SrCrO2 (space group P4/mmm); PBEsol+U; magnetization M: 0.00 μ_B/atom